Computed values

We ran SG4 on substitutional Zr on the Ta site (site 3 of 4) in WTa2HfC4 (space group R3m) (6.25% Zr) (remark: doubtful: the cells may differ in a second way, such as a distortion that only some of them made, so their differences needn't come from the stated change) and found that its N(E) within ~0.4 eV of E_F is 0.284 states/eV per atom.

We ran HISS on a film, in (10-10) orientation, of VMoC2 (about 10 Å thick) and found that its workfunction is 4.69 eV.

When Lu4Na4Se5S3 (space group Cm) is calculated with N12, the electron effective mass m* is 0.50 m₀.

We ran PBEsol on AlW2Ta (space group Immm) and found that its atomic volume is 15.8 Å³/atom.